{"compound": "P1 Pt1 Ru1(110)", "space_group": "F-43m, #216", "system": "t_film = 7.8 Å", "method": "r2SCAN+SOC", "work function [eV]": 4.83}